Formula & Symmetry & Theory & Theoretical largest energy gap near the Fermi level [eV] & Theoretical occupied-unoccupied gap [eV] \\
\hline
monoclinic Cu2ZnO4 & C2/c & HSE & 1.926 & 1.926 \\